First-principles data

We ran r2SCAN on a neutral K interstitial in K2Mn3S4 in P2/c (36-atom cell) (remark: not the ground state) and found that its maximum atomic displacement in the host lattice is 1.429 Å.